With GGA-PBE, we obtain for hexagonal AlCScTa in P63mc a net spin moment of 0.00 μB/atom.

Calculations on trigonal Pd2Ru in P-3m1 with LDA yield a net spin moment of 0.00 μB/atom.

With r²SCAN, we obtain for rhombohedral Co15Ta2Y2 in R-3m a net spin moment of 1.20 μB/atom.

With r²SCAN, we obtain for LuNi2Tl in Fm-3m a net spin moment of 0.00 μB/atom.

With r²SCAN+U, we obtain for rhombohedral BeCr12GeO21 in R3 (remark: the magnetic order is undecided) a net spin moment of 0.26 μB/atom.

Calculations on rhombohedral I3In in R-3 with r²SCAN+rVV10 yield a net spin moment of 0.00 μB/atom.

Calculations on orthorhombic BaMgO5Y2 in Immm with r²SCAN yield a net spin moment of 0.00 μB/atom.

Calculations on RbWN2 in Fd-3m with r²SCAN yield a net spin moment of 0.00 μB/atom.

With r²SCAN+U, we obtain for Fe2CrO4 in Imma a net spin moment of 0.14 μB/atom. When Fe2CrO4 (Fd-3m) is measured, the saturation moment per atom is 0.286 μB.

With r²SCAN, we obtain for cubic Be20Fe2Re in Fd-3m a net spin moment of 0.00 μB/atom.

Calculations on monoclinic B4Co3OsY in Pc with r²SCAN yield a net spin moment of 0.21 μB/atom.

Calculations on orthorhombic CuKScSe3 in Cmcm with r²SCAN+rVV10 yield a net spin moment of 0.00 μB/atom.

Calculations on orthorhombic CoLiNiO4 in Imma with r²SCAN+U yield a net spin moment of 0.00 μB/atom.

Calculations on triclinic Fe6K2O11 in P1 with r²SCAN+U yield a net spin moment of 0.00 μB/atom.

With GGA-PBE, we obtain for monoclinic GaLu3O6 in P21/c a net spin moment of 0.00 μB/atom.

With r²SCAN, we obtain for Mg4S9 in P1 a net spin moment of 0.00 μB/atom.

With r²SCAN, we obtain for rhombohedral Bi9In9Pb2 in R3m a net spin moment of 0.00 μB/atom.

With GGA-PBE, we obtain for hexagonal Au3LiSn4 in P63mc a net spin moment of 0.00 μB/atom.

Calculations on rhombohedral Ni5Si2Te8 in R-3m with r²SCAN+rVV10 yield a net spin moment of 0.00 μB/atom.

Calculations on monoclinic ordered Hf0.5Ti0.5S3 in Pm with HSE06+D3 yield a net spin moment of 0.00 μB/atom.

Calculations on rhombohedral Cl9Cs3Fe2 in R3m with r²SCAN+rVV10 yield a net spin moment of 0.00 μB/atom.

Calculations on tetragonal BCsF4 in P4/nmm with HSE yield a net spin moment of 0.00 μB/atom.

Calculations on hexagonal CsFrTe in P-62m with r²SCAN+rVV10 yield a net spin moment of 0.00 μB/atom.

With r²SCAN, we obtain for orthorhombic Ge2Sr in Pnma a net spin moment of 0.00 μB/atom.

With r²SCAN, we obtain for monoclinic Br6IMo2 in Cm a net spin moment of 0.00 μB/atom.

Calculations on UOs3B2 in P6/mmm with r²SCAN yield a net spin moment of 0.00 μB/atom.

Calculations on orthorhombic FeMnSe2 in Pna21 with r²SCAN+rVV10 yield a net spin moment of 0.25 μB/atom.

Calculations on cubic AsLuPt in F-43m with r²SCAN yield a net spin moment of 0.00 μB/atom.

With r²SCAN+rVV10, we obtain for monoclinic BaCu2S4Ti in P2 a net spin moment of 0.00 μB/atom.

With r²SCAN+rVV10, we obtain for BiOsO4 in C2/c a net spin moment of 0.00 μB/atom.

Calculations on rhombohedral CoH6Ti in R-3m with r²SCAN yield a net spin moment of 0.12 μB/atom.

Calculations on NaEr(SO4)2 in P21/m with r²SCAN0 (remark: 4f moments left out) yield a net spin moment of 0.00 μB/atom.